Ti3CrIr2 [Cmmm, #65] by r2SCAN => states at the Fermi level 0.25 per eV per atom
C9H7BrN2O4 [P21, #4] by r²SCAN+rVV10 => hole mass (along a) 2.3 m_e, hole mass (along b) 3.7 m_e